DFT results

## magnesium metasilicate ilmenite, Cd atom occupying a Si lattice site (CdSi), 1 in 8
hybrid DFT (HSE06) results
a-axis length: 4.812 Å
c-axis length: 13.62 Å
doped-site bond distance d_avg, averaged over the 6 nearest neighbours: 2.089 Å
ΔV/V (per-atom volumes): 4.198 %

## orthorhombic cadmium diphosphide, Ga atom occupying a P lattice site (GaP) (site 2 of 2), 1 in 16
DFT (r2SCAN) results
a-axis length: 9.999 Å
cell length b: 5.439 Å
c-axis length: 5.216 Å
doped-site bond distance d_avg, averaged over the 2 nearest neighbours: 2.298 Å
ΔV/V (per-atom volumes): 0.883 %

## monoclinic Hf2TiSe4Te2 (C2/m, #12), Sb atom occupying a Hf lattice site (SbHf), 1 in 6
r2SCAN+D3(BJ) results
a-axis length: 14.62 Å
cell length b: 3.763 Å
c-axis length: 9.086 Å
doped-site bond distance d_avg, averaged over the 6 nearest neighbours: 2.854 Å
ΔV/V (per-atom volumes): 1.391 %

## rock-salt zirconium nitride (Fm-3m, #225), O atom occupying a N lattice site (ON), 1 in 27
DFT (r2SCAN) results
a-axis length: 4.587 Å
doped-site bond distance d_avg, averaged over the 6 nearest neighbours: 2.380 Å
ΔV/V (per-atom volumes): 0.078 %